Computed values

[DFT (r2SCAN)] Ag2PtRhBa8 (P2/m): shortest Ba–Rh bond length = 3.03 Å, shortest Ba–Pt bond length = 3.12 Å, shortest Ba–Ag bond length = 3.34 Å
[DFT (r2SCAN)] Ni2YbAs2 (I4/mmm): shortest Ni–As bond length = 2.33 Å, shortest Yb–As bond length = 3.11 Å
[r²SCAN+rVV10] Bi3Pd2Ca2 (C2/m): shortest Pd–Bi bond length = 2.83 Å, shortest Ca–Pd bond length = 3.18 Å
[r²SCAN+rVV10] HgAgI (Pm): shortest Ag–I bond length = 2.79 Å, shortest Ag–Hg bond length = 2.92 Å
[DFT (r2SCAN)] Sr2Ca3Au2 (C2/m): shortest Ca–Au bond length = 3.03 Å, shortest Sr–Au bond length = 3.24 Å
[r²SCAN+rVV10] PtBa4 (P2/m): shortest Ba–Pt bond length = 3.07 Å
[DFT (r2SCAN)] Ca3Y2Si3O12 (Ia-3d): shortest Si–O bond length = 1.65 Å, shortest Y–O bond length = 2.23 Å, shortest Ca–O bond length = 2.45 Å
[DFT (r2SCAN)] RuB (Immm): shortest B–B bond length = 1.81 Å, shortest Ru–B bond length = 2.13 Å
[r²SCAN+U] CrUO4 (Pbcn): shortest Cr–O bond length = 1.97 Å, shortest U–O bond length = 2.12 Å
[DFT (r2SCAN)] AlPd9Ti2 (P4/mmm): shortest Ti–Pd bond length = 2.70 Å, shortest Pd–Pd bond length = 2.74 Å, shortest Pd–Al bond length = 2.75 Å
[DFT (r2SCAN)] N3H12Ga2P3O12 (C2/c): shortest N–H bond length = 1.02 Å, shortest P–O bond length = 1.52 Å, shortest Ga–O bond length = 1.84 Å
[DFT (r2SCAN)] Zr2Ni3CuAl2 (P3m1): shortest Ni–Al bond length = 2.43 Å, shortest Cu–Al bond length = 2.50 Å, shortest Zr–Ni bond length = 2.62 Å
[DFT (r2SCAN)] Cr8Nb3Si8 (Pnma): shortest Cr–Cr bond length = 2.36 Å, shortest Cr–Si bond length = 2.38 Å, shortest Nb–Si bond length = 2.55 Å
[DFT (r2SCAN)] BaSrAgAu (F-43m): shortest Ba–Au bond length = 3.42 Å, shortest Sr–Ag bond length = 3.42 Å
[DFT (r2SCAN)] Zn2Pd3Si (Cmmm): shortest Pd–Si bond length = 2.52 Å, shortest Pd–Zn bond length = 2.60 Å
[r²SCAN+rVV10] C2HAgN4O2 (P21/c): shortest C–H bond length = 1.08 Å, shortest O–N bond length = 1.23 Å, shortest C–N bond length = 1.33 Å, shortest Ag–N bond length = 2.23 Å
[r²SCAN+rVV10] C22H18O8Zn (C2): shortest H–O bond length = 0.98 Å, shortest H–C bond length = 1.08 Å, shortest C–O bond length = 1.25 Å, shortest C–C bond length = 1.37 Å, shortest Zn–O bond length = 1.98 Å
[r²SCAN+U] Mn2Ca3SbO9 (P-1): shortest Mn–O bond length = 1.91 Å, shortest Sb–O bond length = 1.93 Å, shortest Ca–O bond length = 2.29 Å
[r²SCAN+rVV10] RbAgHg2Br6 (C2/c): shortest Ag–Br bond length = 2.59 Å, shortest Hg–Br bond length = 2.61 Å, shortest Rb–Br bond length = 3.27 Å
[DFT (r2SCAN)] SnAg2Ca8 (C2/m): shortest Ca–Ag bond length = 3.05 Å, shortest Ca–Sn bond length = 3.33 Å
[DFT (r2SCAN)] Mg3IrCu2 (P-3m1): shortest Mg–Cu bond length = 2.63 Å, shortest Mg–Ir bond length = 2.67 Å
[r²SCAN+rVV10] SnNpKBr6 (P-31c): shortest Np–Br bond length = 2.90 Å, shortest Sn–Br bond length = 2.97 Å, shortest K–Br bond length = 3.25 Å
[DFT (r2SCAN)] In4Mg4Sr3 (Immm): shortest In–In bond length = 2.98 Å, shortest Mg–In bond length = 2.98 Å, shortest Sr–In bond length = 3.51 Å
[DFT (r2SCAN)] Sc5Ru4Rh (P4/mmm): shortest Sc–Ru bond length = 2.74 Å, shortest Sc–Rh bond length = 2.79 Å
[r²SCAN+rVV10] HgSb2Se4 (C2/m): shortest Hg–Se bond length = 2.48 Å, shortest Sb–Se bond length = 2.61 Å
[DFT (r2SCAN)] Ag9Zr (C2/m): shortest Ag–Ag bond length = 2.88 Å, shortest Zr–Ag bond length = 2.91 Å
[DFT (r2SCAN)] SrAsO3 (Cm): shortest As–O bond length = 1.67 Å, shortest Sr–O bond length = 2.41 Å
[DFT (r2SCAN)] Pd6Ba2SiSb (R-3m): shortest Pd–Si bond length = 2.40 Å, shortest Pd–Sb bond length = 2.59 Å, shortest Ba–Pd bond length = 3.24 Å
[r²SCAN+rVV10] NiSc7I12 (R-3): shortest Ni–Sc bond length = 2.46 Å, shortest Sc–I bond length = 2.93 Å
[DFT (r2SCAN)] In3NiY8 (P63mc): shortest Y–Ni bond length = 2.68 Å, shortest Y–In bond length = 3.09 Å
[r²SCAN+rVV10] CaSiSe3 (P21/c): shortest Si–Se bond length = 2.22 Å, shortest Ca–Se bond length = 2.87 Å
[r²SCAN+rVV10] Ra2NH (P-3m1): shortest Ra–N bond length = 2.81 Å, shortest Ra–H bond length = 3.02 Å